Cs1 In1 S2 [No. 15] / r²SCAN+rVV10 / band centre from the valence band top (filled shells, S 3p): -1.23 eV
Br5 Cl1 Tl2 V1 [No. 107] / r²SCAN+U+rVV10 / band centre from the valence band top (filled shells, Br 4p): -1.74 eV / electrons per atom (filled shells, Cl 3p): 5.3 / band centre from the valence band top (filled shells, Cl 3p): -2.67 eV
Al2 Bi3 Cs3 [No. 11] / r²SCAN+rVV10 / band centre from the valence band top (filled shells, Bi 6p): -1.57 eV
BaSnS2 [Pmc21] / r²SCAN+rVV10 / band centre from the valence band top (filled shells, S 3p): -2.46 eV
RbTlCu2Cl4 [I222] / r²SCAN+rVV10 / band centre from the valence band top (filled shells, Cu 3d): -1.09 eV / electrons per atom (filled shells, Cl 3p): 5.6 / band centre from the valence band top (filled shells, Cl 3p): -3.61 eV
Cl6 K2 Pb1 V1 [No. 2] / r²SCAN+U+rVV10 / band centre from the valence band top (filled shells, V 3d): -0.88 eV / electrons per atom (filled shells, Cl 3p): 5.6 / band centre from the valence band top (filled shells, Cl 3p): -3.37 eV
Cu1 Fr1 Se3 U1 [No. 63] / r²SCAN+rVV10 / band centre from the valence band top (filled shells, Se 4p): -2.84 eV
Bi2 Cs3 La1 Se6 [No. 12] / r²SCAN+rVV10 / band centre from the valence band top (filled shells, Bi 6s): -9.67 eV / electrons per atom (filled shells, Bi 6p): 2.2 / electrons per atom (filled shells, Se 4p): 4.9 / band centre from the valence band top (filled shells, Se 4p): -1.29 eV